First-principles data

[r2SCAN] Y2WO4(TeO3)2 (space group C2/c, #15): effective mass of electrons at an angle of 6° to the normal of the ab plane = 4.6 m_0, electron effective mass along b = 11 m_0, effective electron mass at 6° to the a direction = 14 m_0
[r2SCAN+rVV10] C16H12O2S (space group P-1): electron effective mass at 22° from [101] = 4.2 m_0, electron effective mass at 9° from [10−1] = 9.3 m_0, electron effective mass at 12° from the normal to the ac plane = 11 m_0
[r2SCAN+U] Ba3PaV2O9 (space group Cm, #8): effective mass of electrons at an angle of 16° to the normal of the ab plane = 5.6 m_0, electron effective mass along b = 7.4 m_0, effective electron mass at 16° to the a direction = 19 m_0
[r2SCAN+U] Fe2(HPO3)F2 (space group Pnma, #62): electron effective mass along b = 28 m_0, electron effective mass along [001] = 43 m_0
[r2SCAN+rVV10] 2H-MoSe2 (space group P63/mmc): ab-plane effective electron mass = 0.65 m_0, electron effective mass along [001] = 0.57 m_0; vs experiment: MoSe2 (P63/mmc): electron mass 0.8 m_e (monolayer)
[r2SCAN+rVV10] K3Ce2AcS6 (space group C2/m, #12): m_e* (14° from a*) = 7.8 m_0, effective mass of electrons at an angle of 14° to the crystallographic c axis = 9.0 m_0, electron effective mass along b = 9.2 m_0
[r2SCAN+rVV10] alpha-La2S3: electron effective mass along b = 0.51 m_0, electron effective mass along [001] = 0.62 m_0, m_e* along a = 0.78 m_0
[r2SCAN] BaCuScS3 (space group Cmcm, #63): m_e* along a = 0.41 m_0, electron effective mass along b = 1.2 m_0, electron effective mass along [001] = 1.2 m_0